First-principles data

rVV10 run on L21 AlNbRu₂, gallium substitutional on ruthenium, on 1 of 16 sublattice sites finished: near-Fermi-level density of states (DOS, window half-width ≈ 0.4 eV) = 0.355 states/eV per atom
r2SCAN meta-GGA run on Sr2CaPt6PdB2 (P-1), neutral Pt vacancy, 36-atom cell finished: near-Fermi-level density of states (DOS, window half-width ≈ 0.4 eV) = 0.242 states/eV per atom